DFT results

compound	symmetry	system	functional	remark	result
monoclinic intermetallic Y3CuAl3	No. 12	(010) facet, outermost layer Y3CuAl3, subsurface Y3CuAl3	r²SCAN	-	tensile surface stress τ averaged over in-plane directions 1.0 N/m
orthorhombic Sr2ZnPdO5 (strontium zinc palladium oxide)	No. 36	F substitutional on O, site at 0 0.36 0.68, multiplicity 4, Wyckoff letter a	r2SCAN with HSE06 band edges	-	no. of unpaired electrons for defect charge +1 0.00; no. of unpaired electrons for defect charge 0 1
tetragonal ordered PbZr0.5Ti0.5O3	No. 99	Al substitutional on Ti	r2SCAN with HSE06 band edges	further charges may be stable	ZPL (e⁻ capture at q = 0) 3.05 eV; reorganisation energy λ for electron capture by a centre of charge 0 1.14 eV; avg. phonon energy (e⁻ capture at q = 0) 40 meV; lower-bound Huang-Rhys factor for capture of an electron by the defect with charge 0 28.9; classical barrier height E_b for radiationless electron capture at defect charge 0 0.79 eV; emission peak energy for radiative electron capture in charge state 0 1.90 eV
orthorhombic CoNiSi (cobalt nickel silicide)	No. 62	(013) facet, outermost layer CoNiSi, subsurface CoNiSi	r²SCAN	-	E_surf 1.98 J m⁻²
orthorhombic Bi2OS2	No. 36	(150) facet, outermost layer half a plane of O2S2, subsurface Bi, from the bulk band edges	HSE	-	E_vac − E_CBM 3.47 eV
alpha-MoO3	Pnma	Ta on Mo's site	HSE	further charges may be stable	(2+/+) charge transition level above the VBM 1.35 eV; (2+/+) charge transition level below the CBM 2.20 eV; (+/0) charge transition level above the VBM 1.47 eV; (+/0) charge transition level below the CBM 2.07 eV; (0/−) charge transition level above the VBM 1.60 eV; (0/−) charge transition level below the CBM 1.95 eV
Ba4La3F17	P1	interstitial F, in the growth that favours it most	r2SCAN with HSE06 band edges	-	E_form (E_F at midgap) -2.21 eV
C21H13CdNO4	P-1	(100) surface, ending in H (out of C2H) over 2 C (out of C2H) and C2OH	r2SCAN+rVV10	-	shift of the outer H atoms toward the vacuum, relative to the slab midplane 0.69 angstrom
HfO2	Pca21	Si on Hf's site next to Si on Hf's site	HSE	the host may rearrange around Si_Hf–Si_Hf(+2)	binding energy of the complex (Si_Hf^{+} + Si_Hf^{+} → (Si_Hf–Si_Hf)^{2+}, energy cost of separating the pair) 0.74 eV
rhombohedral La6TaO12 (lanthanum tantalum oxide)	No. 148	(21-34) facet, outermost layer 2 O, subsurface La6TaO8	r²SCAN	-	tensile surface stress τ averaged over in-plane directions 0.6 N/m
cubic potassium hydride	No. 225	K vacancy, at the chemical potentials of the host's decomposition phases	r2SCAN with HSE06 band edges	further charges may be stable	formation energy (charge +2, Fermi level at VBM) 0.26 eV; formation energy (charge +1, Fermi level at VBM) -0.20 eV; formation energy (charge -1, Fermi level at VBM) 4.24 eV
4H-carborundum	-	N substitutional on C adjacent to a Sc substitutional on Si	HSE	at or just beyond a band edge in HSE06	(+/0) charge transition level above the VBM -0.02 eV; (+/0) charge transition level below the CBM 3.16 eV
tetragonal titanium(IV) oxide	No. 141	migration of the Fe interstitial, anatase, triply positive, unpaired electrons: 5	HSE	-	3D migration barrier 0.80 eV
orthorhombic RbAgSe4 (rubidium silver selenide)	No. 19	As substitutional on Se, 4a site at x = 0.14, y = 0.36, z = 0.82, growth conditions giving the lowest defect formation energy	r2SCAN+rVV10 with HSE06 band edges	-	formation energy (charge +1, Fermi level at VBM) 0.45 eV; formation energy (charge 0, Fermi level at VBM) 0.90 eV; formation energy (charge -1, Fermi level at VBM) 1.92 eV
orthorhombic La3CuO2S3	No. 62	Mg substitutional on Cu, defect formation energy minimized over growth conditions	r2SCAN with HSE06 band edges	-	E_form (E_F at midgap) 0.99 eV
monoclinic ordered CuGaSe1.5S0.5	No. 5	(001) facet, outermost layer Cu, subsurface Se, from the bulk band edges	r²SCAN	-	ionisation energy 5.02 eV
zinc-blende gallium monoarsenide	-	B substitutional on Ga adjacent to a Ga vacancy	HSE	B_Ga–v_Ga can rearrange into a lower defect; v_Ga can rearrange into a lower defect	binding energy of the complex (B_Ga^{0} + V_Ga^{0} → (B_Ga–V_Ga)^{0}, energy cost of separating the pair) 0.09 eV; binding energy of the complex (B_Ga^{0} + V_Ga^{-} → (B_Ga–V_Ga)^{-}, energy cost of separating the pair) 0.09 eV; binding energy of the complex (B_Ga^{0} + V_Ga^{2-} → (B_Ga–V_Ga)^{2-}, energy cost of separating the pair) 0.09 eV; binding energy of the complex (B_Ga^{0} + V_Ga^{3-} → (B_Ga–V_Ga)^{3-}, energy cost of separating the pair) 0.02 eV
monoclinic Ag2CdSnSeS3	No. 8	Se vacancy, defect formation energy minimized over growth conditions	r2SCAN+rVV10 with HSE06 band edges	further charges may be stable	formation energy (charge +2, Fermi level at VBM) 2.07 eV; formation energy (charge +1, Fermi level at VBM) 1.66 eV; formation energy (charge 0, Fermi level at VBM) 1.56 eV
AgScSe2	P-3m1	interstitial H, in the growth that favours it most	r2SCAN with HSE06 band edges	-	formation energy (charge +1, Fermi level at VBM) 1.27 eV; formation energy (charge -1, Fermi level at VBM) 2.76 eV; formation energy (charge -2, Fermi level at VBM) 4.74 eV
Cs(C2HO4)(C2H2O4)·2H2O	P-1	(10-1) surface, ending in O over 2 H, from the bulk band edges	HSE	-	ionisation energy 7.48 eV
rhombohedral hafnium(IV) sulfide	No. 166	Fe substitutional on Hf	r2SCAN+rVV10 with HSE06 band edges	-	(+/0) charge transition level above the VBM 0.30 eV; (+/0) charge transition level below the CBM 1.51 eV; (0/−) charge transition level above the VBM 0.65 eV; (0/−) charge transition level below the CBM 1.17 eV; (−/2−) charge transition level above the VBM 1.49 eV; (−/2−) charge transition level below the CBM 0.33 eV
ZnTe	F-43m	interstitial Ta	DD-RSH-CAM	-	(2+/+) charge transition level above the VBM 1.66 eV; (2+/+) charge transition level below the CBM 1.14 eV; (+/0) charge transition level above the VBM 2.20 eV; (+/0) charge transition level below the CBM 0.60 eV; (0/−) charge transition level above the VBM 2.68 eV; (0/−) charge transition level below the CBM 0.13 eV
HfSnS3	Pnma	Al on Hf's site, in the growth that favours it most	r2SCAN+rVV10 with HSE06 band edges	-	E_form (E_F at midgap) 0.38 eV
Ag3MnSc3S8	R-3m	(01-12) surface, ending in AgMnScS3 (out of AgMnScS4) over S, from the bulk band edges	r²SCAN	-	E_vac − E_CBM 5.09 eV